First-principles data

When the reaction CoCp2 → C10H9Co* + H* (by C-H scission, with the H going to the surface's N; CoCp2 = bis(cyclopentadienyl)cobalt) on bare (100) face of TiN (1.16 nm² of surface per supercell) is calculated with rev-vdW-DF2//r2SCAN+rVV10 (remark: r2SCAN+rVV10 missed its lab check on barriers), the ΔE‡ (from the adsorbed state) is 1.15 eV and the transition-state energy relative to the separated reactants is 0.36 eV.
We ran HSE06-D3(BJ)//r2SCAN+rVV10 on the reaction C3H9OSi* + H* → C3H10OSi at a full inhibitor layer of (dimethylamino)trimethylsilane (bound by SiMe3(NMe2) + H* → SiC3H9* + C2H7N; 3.1 per nm²) on hydroxylated monoclinic HfO2(-111), with 2.3 terminal OH and 2.3 bridging OH per nm² (1.31 nm² cell) (remark: r2SCAN+rVV10 missed its lab check on layers' densities and losses; a lower path may exist) and found that its activation energy (E_act) is 1.09 eV.